Task: estimate the G0W0 from HSE06 result for 6H hexagonal perovskite Ba$_3$SrTa$_2$O$_9$ (start: HSE06).
Answer: lowest direct QP gap from one-shot GW starting from HSE06 6.80 eV and minimum direct gap minus fundamental gap (G0W0 on HSE06) 0.03 eV

Task: estimate the G0W0 from HSE06 result for triclinic Ta$_2$H$_7$SiAs$_3$O$_{18}$ (P1, No. 1) (start: HSE06).
Answer: lowest direct QP gap from one-shot GW starting from HSE06 7.06 eV and minimum direct gap minus fundamental gap (G0W0 on HSE06) 0.01 eV

Task: estimate the G0W0 from HSE06 result for K2NiCl6 (Fm-3m) (start: HSE06).
Answer: lowest direct QP gap from one-shot GW starting from HSE06 3.01 eV and minimum direct gap minus fundamental gap (G0W0 on HSE06) 0.03 eV

Q: What does G0W0 from HSE06 give for In3AlSe5S (Pm) (start: HSE06)?
A: The lowest direct QP gap from one-shot GW starting from HSE06 is 1.83 eV and the minimum direct gap minus fundamental gap (G0W0 on HSE06) is 0.05 eV.